formula	system	theory	remark	result
hydroxylated monoclinic HfO2(-111), with 2.3 terminal OH and 2.3 bridging OH per nm²	C atom (bonded to O and 3 C) of intact adsorbed tBuOH, coverage 0.76 per nm²	PBEsol ΔSCF on r2SCAN+rVV10 geometries	not checked against measurements	core-level C 1s binding-energy shift (relative to C bonded to O and 3 C in gaseous tBuOH) -0.37 eV
pristine MgO (100) facet	C atom (bonded to 3 H and N; one of 8 alike) of intact adsorbed Sn(NMe2)4, surface coverage 0.71 nm⁻²	HSE06 ΔSCF on r2SCAN+rVV10 geometries	not checked against measurements	carbon 1s binding energy minus that of carbon bonded to 3 hydrogen atoms and one nitrogen atom in gaseous Sn(NMe2)4 -0.78 eV
pristine GaAs (110) facet	C atom (bonded to 3 H and C; 2.7 Å above the adsorbate-free surface's top heavy atom) of intact adsorbed AlEt3, surface coverage 0.74 nm⁻²	HSE06 ΔSCF on r2SCAN+rVV10 geometries	not checked against measurements; partly dissociated, with a bond stretched by over 18%	E_B(C 1s) − E_B(C 1s of C bonded to 3 H and C in gaseous AlEt3) -0.42 eV
dried amorphous SiO2, with strained, exposed Si and 1.4 free OH per nm²	C atom (bonded to H, 2 C and Mo; one of 12 alike) of intact adsorbed Mo(C6H6)2, coverage 0.69 per nm²	HSE06 ΔSCF on r2SCAN+rVV10 geometries	not checked against measurements; one small patch, and a learned potential made the glass; the surface is metastable, as it has a lower form	core-level C 1s binding-energy shift (relative to C bonded to H, 2 C and Mo in gaseous Mo(C6H6)2) 1.23 eV
clean (010) surface of β-Ga2O3	C atom (in C6H16NSi; bonded to 3 H and C; one of 4 alike) of reacted SiH3(NiPr2) (split into C6H16NSi (on Ga and O) and H (on Ga)), surface coverage 0.73 nm⁻²	PBEsol ΔSCF on r2SCAN+rVV10 geometries	not checked against measurements; the surface is metastable, as it has a lower form; other products may be lower	C 1s core-electron binding energy shift (ΔCEBE) relative to C bound to 3 H and C in an isolated SiH3(NiPr2) molecule 0.44 eV
SiO2 on 4H-SiC(0001) and (000-1)	C atom (bonded to 1 H at 1.09 Å and 3 Si at 1.85 to 1.86 Å; bonded to the added H; 3.9 Å into the 4H-SiC from the interface at the Si face (0001) of 4H-SiC) at a Si vacancy with added 2 H (charge -2; 3.4 Å into the 4H-SiC from the interface at the Si face (0001) of 4H-SiC) in a stack	r2SCAN ΔSCF on HSE06 geometries	atoms' shifts narrowly missed their lab check; one small model of the interface	change in the same atom's C 1s binding energy on introducing the defect -0.96 eV
(2×2)-O/Ru(0001) (0.25 ML, hcp hollow)	C atom (bonded to H, 2 C and Ni; one of 4 alike) of intact adsorbed NiCp2, surface coverage 0.99 nm⁻²	RPBE ΔSCF on r2SCAN+rVV10 geometries	not checked against measurements; partly dissociated, with a bond stretched by over 18%	shift in C 1s core ionisation energy (binding energy plus adsorbate-free surface work function) relative to carbon attached to 4 H in CH4 gas -2.21 eV
bare Rh(111) surface	C atom (bonded to H, 2 C and Ru, and to Rh of the surface) of intact adsorbed Ru(EtCp)2, surface coverage 1.01 nm⁻²	PBEsol ΔSCF on r2SCAN+rVV10 geometries	not checked against measurements; partly dissociated, with a bond stretched by over 18%	carbon 1s core-electron binding energy plus the adsorbate-free surface's work function, relative to C bonded to H, 2 C and Ru in gas-phase bis(ethylcyclopentadienyl)ruthenium(II) (1.43, 1.43 and 2.18 Å from its heavy neighbours) -0.39 eV
bare (0001) surface of α-Al2O3	C atom (bonded to H, C and 2 Co, and to Al of the surface) of intact adsorbed dicobalt hexacarbonyl tert-butylacetylene, surface coverage 0.73 nm⁻²	HSE06 ΔSCF on r2SCAN+rVV10 geometries	not checked against measurements; a bond of the surface opens	core-level C 1s binding-energy shift (relative to C bonded to H, C and 2 Co in gaseous CCTBA) 0.17 eV
(111) face of TiN with a full O adlayer, one-third H-capped, occupying the positions of the missing next N layer	C atom (in a molecule with no bond to the surface; bonded to 3 H and O) of intact adsorbed MeOH, surface coverage 1.08 nm⁻²	RPBE ΔSCF on r2SCAN+rVV10 geometries	not checked against measurements; an idealized termination; the hole is probably overscreened in this small cell; a charge-transfer final state, so the main line may lie higher	core-level C 1s binding-energy shift (relative to C bonded to 3 H and O in gaseous MeOH, after adding the adsorbate-free surface's work function) -1.78 eV
clean (101)-oriented anatase-type TiO2 surface	C atom (bonded to 2 O and C) of intact adsorbed CF3COOH, surface coverage 0.86 nm⁻²	r2SCAN ΔSCF on r2SCAN+rVV10 geometries	not checked against measurements; less sure, as electrons probably drifted into a level that the hole pulls down	C 1s core-electron binding energy shift (ΔCEBE) relative to C bound to 2 O and C in an isolated CF3COOH molecule -1.32 eV; core-hole screening contribution to the C 1s binding energy shift with respect to C bound to 2 O and another C in gaseous CF3COOH -1.93 eV
bare Cu(100) surface	C atom (in C2H6Al; bonded to 3 H and Al, and to Cu of the surface) of the adsorbed product of the step AlMe3 → AlMe2* + Me*, surface coverage 0.99 nm⁻²	PBEsol ΔSCF on r2SCAN+rVV10 geometries	not checked against measurements; the product may have lower forms	ΔBE(C 1s) vs. C bonded to 3 H and Al in AlMe3(g) (adsorbate-free surface work function added) -1.43 eV
hydroxylated monoclinic ZrO2(-111) surface (4.5 bridging OH/nm²)	C atom (in C11H24HfN3; bonded to H, 2 C and Hf; one of 5 alike) of reacted HfCp(NMe2)3 (turned into C11H24HfN3 (with H from the slab, on O)), surface coverage 0.75 nm⁻²	HSE06 ΔSCF on r2SCAN+rVV10 geometries	not checked against measurements; other products may be lower	C 1s XPS chemical shift vs. C bonded to H, 2 C and Hf in the free HfCp(NMe2)3 molecule -0.16 eV
β-Si3N4(0001) with 6.0 NH2 and 6.0 NH per nm²	C atom (in C4H12N2Si; bonded to 3 H and N; one of 4 alike) of the adsorbed product of the step N-SiH(NMe2)2* + H → N-Si(NMe2)2* + H2 (earlier: SiH(NMe2)3 binds at N-H and loses NMe2 as HNMe2), coverage 0.67 per nm²	r2SCAN ΔSCF on r2SCAN+rVV10 geometries	not checked against measurements; the product may have lower forms	shift in carbon 1s binding energy from that of carbon bonded to 3 H and N in tris(dimethylamino)silane vapour -1.15 eV; C 1s core-level shift in the initial-state approximation, referenced to C bonded to 3 H and N in gaseous HSi(NMe2)3 -0.14 eV; final-state (screening) part of the C 1s shift relative to C bonded to 3 H and N in gaseous SiH(NMe2)3 -1.01 eV
bare Ir(111) surface	C atom (bonded to N and 3 C; one of 2 alike) of intact adsorbed W(NtBu)2(NMe2)2, surface coverage 0.63 nm⁻²	PBEsol ΔSCF on r2SCAN+rVV10 geometries	not checked against measurements; a charge-transfer final state, so the main line may lie higher	core-level C 1s binding-energy shift (relative to C bonded to N and 3 C in gaseous W(NtBu)2(NMe2)2, after adding the adsorbate-free surface's work function) 0.76 eV
In2O3(111) (bixbyite, fluorinated, bridging F at 3.4 nm⁻²)	C atom (in CHO2; bonded to H and 2 O) of reacted HCOOH (split into CHO2 (on In) and H (on O)), surface coverage 0.56 nm⁻²	PBEsol ΔSCF on r2SCAN+rVV10 geometries	not checked against measurements; other products may be lower; less sure, as electrons probably drifted into a level that the hole pulls down	C 1s core-level binding energy shift ΔE_B referenced to C coordinated by H and 2 O in the free HCOOH molecule -1.51 eV
Y2O3(111) (bixbyite, fluorinated, bridging F at 3.1 nm⁻²)	C atom (in C3H9Si; bonded to 3 H and Si; C-Si 1.85 Å) of reacted SiMe3Cl (split into C3H9Si (on O) and Cl (on Y)), surface coverage 0.52 nm⁻²	r2SCAN ΔSCF on r2SCAN+rVV10 geometries	not checked against measurements; other products may be lower	C 1s CLS (ref.: C bonded to 3 H and 1 Si in gas-phase TMSCl) -1.18 eV; initial-state part of the C 1s shift relative to C bonded to 3 H and Si in gaseous SiMe3Cl -0.20 eV; final-state (screening) part of the C 1s shift relative to C bonded to 3 H and Si in gaseous SiMe3Cl -0.98 eV
bare Ge(100), with buckled dimers (p(2×2))	C atom (bonded to 3 C) of intact adsorbed Ru(EtCp)2, coverage 0.78 per nm²	HSE06 ΔSCF on r2SCAN+rVV10 geometries	not checked against measurements; partly dissociated, with a bond stretched by over 18%; less sure, as electrons probably drifted into a level that the hole pulls down	core-level C 1s binding-energy shift (relative to C bonded to 3 C and Ru in gaseous Ru(EtCp)2) -0.58 eV
clean Si(100)-p(2×2) with buckled dimers	C atom (bonded to H and 2 C, and to Si of the surface; one of 2 alike) of intact adsorbed phenol, surface coverage 0.85 nm⁻²	HSE06 ΔSCF on r2SCAN+rVV10 geometries	not checked against measurements	core-level C 1s binding-energy shift (relative to C bonded to H and 2 C in gaseous phenol, a mean over 2 such atoms) -0.92 eV
hydroxylated wurtzite ZnO(0001) surface with 5.6 OH per nm² in bridge sites	C atom (in C5H13InNO; bonded to 2 H, C and In) of the adsorbed product of the step O-InMe(dmp)* + H2O → O-In(OH)(dmp)* + CH4 (earlier: InMe2(dmp) binds at O-H and loses Me as CH4; dmp = 3-dimethylaminopropyl), surface coverage 0.92 nm⁻²	HSE06 ΔSCF on r2SCAN+rVV10 geometries	not checked against measurements; the slab has an unscreened polarization field; the product may have lower forms	core-level C 1s binding-energy shift (relative to C bonded to 2 H, C and In in gaseous InMe2(dmp)) -1.41 eV
pristine hexagonal La2O3(0001)	C atom (in C4F3; bonded to C and F, and to O of the surface; C-C 1.34 Å, C-F 1.36 Å, C-surface O 1.26 Å) of reacted hexafluorobutadiene (split into 3 × F (on La) and C4F3 (on La and O)), surface coverage 0.83 nm⁻²	r2SCAN ΔSCF on r2SCAN+rVV10 geometries	not checked against measurements; other products may be lower; a little less sure, as it converged slowly	C 1s core-electron binding energy shift (ΔCEBE) relative to C bound to 2 F and C in an isolated C4F6 molecule -2.27 eV; core-hole screening contribution to the C 1s binding energy shift with respect to C bound to 2 F and another C in gaseous C4F6 -1.16 eV
distorted, bare (100) slab of cubic TaN	C atom (bonded to 2 H, N and C; one of 4 alike) of intact adsorbed Zr(NEtMe)4, surface coverage 0.65 nm⁻²	PBEsol ΔSCF on r2SCAN+rVV10 geometries	not checked against measurements; the thin slab distorts; the surface is metastable, as it has a lower form; the slab is probably too thin, so it may be 0.4 eV off; the hole is probably overscreened in this small cell	core-level C 1s binding-energy shift (relative to C bonded to 2 H, N and C in gaseous Zr(NEtMe)4, after adding the adsorbate-free surface's work function) -0.95 eV
bare W(110) surface	C atom (bonded to 3 H and C) of intact adsorbed BuSH, surface coverage 0.88 nm⁻²	r2SCAN ΔSCF on r2SCAN+rVV10 geometries	not checked against measurements; at best metastable, as a reacted form is lower; the hole is probably overscreened in this small cell	core-level C 1s binding-energy shift (relative to C bonded to 3 H and C in gaseous BuSH, after adding the adsorbate-free surface's work function) -0.78 eV; final-state (screening) part of the C 1s shift (relative to C bonded to 3 H and C in gaseous BuSH, after adding the adsorbate-free surface's work function) -1.55 eV
O(2×1)/Mo(110) with threefold-hollow adsorption at θ_O = 0.5	C atom (in C11H19O2; bonded to 3 H and C; one of 6 alike) of reacted 2,2,6,6-tetramethyl-3,5-heptanedione (enol) (split into C11H19O2 (on Mo) and H (on O)), surface coverage 0.55 nm⁻²	PBEsol ΔSCF on r2SCAN+rVV10 geometries	not checked against measurements; other products may be lower	core-level C 1s binding-energy shift (relative to C bonded to 3 H and C in gaseous Hthd, a mean over 6 such atoms, after adding the adsorbate-free surface's work function) -0.42 eV